TiMg3O5 (No. 12) by r²SCAN => E_f -3.06 eV/atom
MnCrAsF (No. 11) by r2SCAN+rVV10 => E_f -1.25 eV/atom
Si3S7 (P1) by r2SCAN+rVV10 => E_f -0.67 eV/atom
tribarium diantimonide (Ba3Sb2) (No. 122) by r2SCAN+rVV10 => E_f -1.30 eV/atom [experimental value: Ba3Sb2 (phase not stated): formation enthalpy = -733 kJ/mol]
SnCoNiS4 (No. 156) by r2SCAN+rVV10 => E_f -0.43 eV/atom
ReGa2N3 (No. 26) by r²SCAN => E_f -0.43 eV/atom
IrMgLiH6 (No. 216) by r²SCAN => E_f -0.49 eV/atom
AgTlF4 (No. 15) by r²SCAN => E_f -1.72 eV/atom
TiSr2SiO6 (No. 123) by r²SCAN => E_f -3.22 eV/atom
molybdenum sesquioxide (Mo2O3) (No. 127) by r²SCAN => E_f -1.77 eV/atom
La2VAl3 (R-3m) by r²SCAN => E_f -0.42 eV/atom
IrPtBr7 (No. 36), ISPIN = 1 by r2SCAN+rVV10 => E_f -0.34 eV/atom
VAgP2O7 (No. 14) by r2SCAN+U => E_f -2.26 eV/atom
MnZnCuCaSe4 (No. 6) by r²SCAN => E_f -1.00 eV/atom
BiSn2Al (No. 25) by r2SCAN+rVV10 => E_f 0.07 eV/atom
Ga5BaSi3 (No. 57) by r²SCAN => E_f -0.20 eV/atom
ZnMn2Sr2As2O2 (No. 139) by r²SCAN => E_f -1.59 eV/atom
La3NiO4 (Cmmm) by r²SCAN => E_f -2.90 eV/atom
HfY2O5 (No. 2) by r²SCAN => E_f -3.80 eV/atom
P12O25 (No. 31) by r2SCAN+rVV10 => E_f -2.04 eV/atom
SiAs4O12 (No. 65) by r²SCAN => E_f -1.37 eV/atom
Ag3Ru2As5 (No. 36) by r2SCAN+rVV10 => E_f -0.20 eV/atom
FeNbGe (No. 62) by r²SCAN => E_f -0.36 eV/atom
SnTiFeO6 (No. 3) by r2SCAN+U+rVV10 => E_f -2.17 eV/atom
Au3CuNbAs3 (No. 8) by r2SCAN+rVV10 => E_f -0.21 eV/atom
molybdenum tribromide (MoBr3) (No. 167) by HSE06+D3 => E_f -0.67 eV/atom [experimental value: MoBr3 (phase not stated): formation enthalpy = -0.736 eV/atom (298 K)]
V3CrFe2 (P4/mmm) by r²SCAN => E_f -0.07 eV/atom
La3SrSbSe4 (No. 11) by r²SCAN => E_f -2.11 eV/atom
manganese ditelluride (MnTe2) (No. 164) by r2SCAN+rVV10 => E_f -0.41 eV/atom [experimental value: MnTe2 (cubic, Pa-3): formation enthalpy = -123.4 kJ/mol (298 K)]
Sn3SbAs (No. 156) by r2SCAN+rVV10 => E_f 0.03 eV/atom
V3In2Sn5 (Pmc21) by r²SCAN => E_f -0.06 eV/atom
HfZnN (No. 139) by r²SCAN => E_f -0.97 eV/atom